We ran r²SCAN+rVV10 on the (100) surface of Sb2Se3 in No. 11 (top layer Se, then SbSe) and found that its outer atoms move out from slab middle (Se) is 0.49 Å.
When the point defect Ni_Cu in CuBO2 in No. 122 is calculated with r²SCAN with HSE06 band edges, the transition level above valence band (+1/0) is 1.55 eV and the transition level below conduction band (+1/0) is 1.35 eV.
When the (31-1) surface of ordered SrSe0.25S0.75 in No. 12 (top layer Sr4SeS3, then Sr4SeS3, from the bulk band edges) is calculated with r²SCAN+rVV10, the electron affinity is 2.07 eV.
We ran r²SCAN with HSE06 band edges on the point defect V_O in MgSr2TeO6 in No. 12 (site 8j at 0.02 0.26 0.28, in the growth that favours it most) (remark: further charges may be stable) and found that its formation energy with Fermi level in mid gap is 1.46 eV.
We ran r²SCAN on the (112) surface of CoW2B2 in No. 71 (top layer B, then W) and found that its work function is 4.97 eV.
When the (110) surface of SrP3 in No. 12 (top layer Sr, then P, from the bulk band edges) is calculated with HSE06, the ionization energy is 3.84 eV.
We ran r²SCAN on the (11-20) surface of Chevrel-phase Mo6KS8 (top layer S, then MoS) and found that its work function is 5.34 eV.
We ran r²SCAN with HSE06 band edges on the point defect V_N in Ca2GeSiN4 in No. 82 (in equilibrium with the phases into which the crystal would decompose) (remark: further charges may be stable) and found that its formation energy with Fermi level in mid gap is 2.33 eV.